First-principles data

crystal  space group  method  result
MnPd3Au2  Cmmm  DFT (r2SCAN)  average Bader charge of Mn 1.04 e; average Bader charge of Pd -0.15 e; average Bader charge of Au -0.29 e
In2FeHf6  #189  DFT (r2SCAN)  average Bader charge of Hf 0.87 e; average Bader charge of Fe -2.25 e; average Bader charge of In -1.48 e